According to r2SCAN+rVV10, an inhibitor layer of 1,2,4-triazole (bound by triazole → C2H2N3* + ½ H2) on clean (100) surface of TiN (1.78 nm² of surface per supercell) (remark: this method missed its lab check on layers' densities and losses) has a saturation coverage (until sites run out or further molecules gain over 1.2 eV less than the first) of 5.6 molecules per nm².
At the scalar-relativistic MP2 level, an isolated Be⁰–Lu⁰ atom pair (b = 0 trajectory on the lowest electronic state found, as a function of relative translational energy) (remark: not checked against measurements) shows a distance of closest approach (at 1 eV) of 1.968 Å, a distance of closest approach (at 30 eV) of 1.057 Å, a distance of closest approach (at 100 eV) of 0.791 Å, a distance of closest approach (at 300 eV) of 0.571 Å, a distance of closest approach (at 1000 eV) of 0.3811 Å and a distance of closest approach (at 3000 eV) of 0.2441 Å.
According to r2SCAN ΔSCF, the metal atom (of those within 4 Å) whose 1s level changes most at interstitial H (charge +1) in a-InGaZnO4 (remark: not checked against measurements; a learned potential made the glass; some sites aren't minima in HSE06; some sites include a lasting rearrangement of the glass) has a scatter (1σ) of the core-level Zn 2p binding-energy shift (over 25 sites where that is Zn) of 0.31 eV.
At the r2SCAN-D4//ωB97X-D3(BJ) level, electron-impact dissociative attachment of V(O)H gas forming VO and H⁻ (remark: not checked against measurements) shows a thermochemical threshold energy at 0 K of 1.72 eV.
At the scalar-relativistic r2SCAN level, an isolated pair of neutral Ti and Cd atoms (lowest electronic state found, relative to the separate atoms) (remark: not checked against measurements; r2SCAN's free Ti atom has a configuration that isn't the lowest in CCSD(T)) shows an interaction energy (1 Å apart) of 138.2 eV, an interaction energy (1.1 Å apart) of 91.42 eV, an interaction energy (1.2 Å apart) of 61.29 eV, an interaction energy (1.3 Å apart) of 41.54 eV, an interaction energy (1.4 Å apart) of 28.45 eV and an interaction energy (1.5 Å apart) of 19.45 eV.
At the r2SCAN meta-GGA level, an O atom (bonded to 3 Ga; to 2 Ga and 1 Zn without the defect; 2.08 Å from the defect) at an O vacancy (charge +2; the missing O was bonded to 2 Ga and 1 Zn; nearest metals Ga at 2.0 Å, Zn at 2.4 Å, Ga at 2.9 Å, Ga at 3.0 Å and Ga at 3.1 Å) in amorphous Ga-Zn oxide (Ga:Zn = 5:1) (remark: such values missed their lab check; a learned potential made the glass; includes a lasting rearrangement of the glass) shows a quadrupole coupling C_Q of ¹⁷O of 6.90 MHz and a field-gradient asymmetry η of 0.34.
At the ωB97M-V//ωB97X-D3(BJ) level, Cl⁻ formation from gas-phase RuFCl⁻ by neutral loss of RuF (remark: not checked against measurements) shows a dissociation energy at 0 K of 2.89 eV.
At the HSE06-D3(BJ)//r2SCAN+rVV10 level, the reaction PH2C(CH3)3(g) → PH2* + C(CH3)3* (dissociative adsorption; the two halves go to the two atoms of one dimer) at whichever two nearby dimer atoms give the lowest path (bare Si and bare Si) on clean silicon (001) surface with a 2×1 reconstruction (slab model with a 2.36 nm² lateral cell) (remark: not checked against measurements) shows an adsorption energy before reaction (negative if bound) of -2.02 eV and a reaction energy (from the separated reactants to the product) of -2.97 eV.
According to DFT (PBEsol), the coherent Ta/TiC(100) film-substrate system, with Ta strained to the bare substrate (remark: the same calculation in r2SCAN+rVV10 missed its lab check on wetting) has an energy per atom to add monolayer 1 from the unstrained bulk metal (negative if it wets) of 0.78 eV, an energy per atom to add monolayer 2 from the unstrained bulk metal of 0.22 eV, an energy per atom to add monolayer 3 from the unstrained bulk metal of 0.00 eV, a change in surface energy from the first monolayer, against the bulk metal of 1.33 J/m² and a binding energy per atom of the first monolayer against free atoms (positive if bound) of 8.16 eV.
According to r2SCAN meta-GGA, O vacancy with 2 added H atoms near the amorphous Al2O3/amorphous InGaZnO4 interface (at a depth of 1.6 Å in amorphous InGaZnO4 from interface 2) (remark: one site in one model; one charge is only metastable; the glass itself may hold the carrier; the passivant doesn't stay bonded at the defect; the same calculation in HSE06 missed its lab check) has a transition level above valence band of amorphous InGaZnO4 (+2/0) of 2.40 eV.
At the r2SCAN meta-GGA level, N_O in hexagonal La2O3 (P-3m1, No. 164) (charge state -1, at the O site coordinated by 4 La at 2.37–2.45 Å) (remark: such values missed their lab check, which had only other elements) shows an initial-state La 3d binding-energy shift from the perfect crystal (mean over 3 atoms 2.3 Å from the defect's centre) of -0.38 eV, an initial-state La 3d binding-energy shift from the perfect crystal (one atom 2.4 Å from the defect's centre) of -0.31 eV, an initial-state La 3d binding-energy shift from the perfect crystal (one atom 3.6 Å from the defect's centre) of 0.00 eV, an initial-state La 3d binding-energy shift from the perfect crystal (one atom 4.6 Å from the defect's centre) of -0.14 eV and an initial-state La 3d binding-energy shift from the perfect crystal (one atom 4.7 Å from the defect's centre) of -0.13 eV.
At the scalar-relativistic r2SCAN level, an isolated F⁰–Cl⁰ atom pair (lowest-energy state found, ratio of the interatomic potential to the unscreened nuclear repulsion) (remark: not checked against measurements) shows a screening function (0.1 Å apart) of 0.514, a screening function (0.125 Å apart) of 0.451, a screening function (0.15 Å apart) of 0.400, a screening function (0.2 Å apart) of 0.316, a screening function (0.25 Å apart) of 0.249 and a screening function (0.3 Å apart) of 0.197.
At the transition-state theory on r2SCAN+rVV10 level, the reaction RuCp2 → Ru(C5H5)* + C5H5* (dissociative adsorption) on pristine Al(111) surface (slab model with a 1.10 nm² lateral cell) (remark: this method missed its lab check on barriers; a higher saddle may lie on the way) shows a log10 of the rate constant of crossing the barrier in s⁻¹ (from the adsorbed state, 100 °C) of -2.9, a log10 of the rate constant of crossing the barrier in s⁻¹ (from the adsorbed state, 200 °C) of 0.5, a log10 of the rate constant of crossing the barrier in s⁻¹ (from the adsorbed state, 300 °C) of 2.7 and a log10 of the rate constant of crossing the barrier in s⁻¹ (from the adsorbed state, 400 °C) of 4.3.
At the DD-RSH-CAM level, Ga_Sn in α-SnO (remark: an unsure finite-size correction; may be too deep; a charge may not be stable; the host's gap may be too wide; a less sure level; this method missed its lab check) shows a transition level above valence band (+1/0) of 0.03 eV and a transition level below conduction band (+1/0) of 0.47 eV.
According to r2SCAN+rVV10, AlN:Gd (8.33 cat%), layered hexagonal structure with the layers fixed flat (in-plane lattice fixed to that of wurtzite (0001) at +2% biaxial strain, one Al44Gd4N48 special quasirandom structure) has a mean Bader charge of Al of 2.52 e, a mean Bader charge of Gd of 1.84 e and a mean Bader charge of N of -2.46 e.
According to HSE06 hybrid DFT, Zn/Hf co-substituted wurtzite GaN with cation-site fractions of 8.33% Zn and 8.33% Hf (σ = 0, monodomain, single SQS configuration, Ga40Zn4Hf4N48) (remark: not checked against measurements) has a piezoelectric constant e33 of 1.19 C/m², a piezoelectric constant e31 of -0.49 C/m², a piezoelectric constant e15 of -0.27 C/m² and a piezoelectric constant e31,f of a clamped film of -0.87 C/m².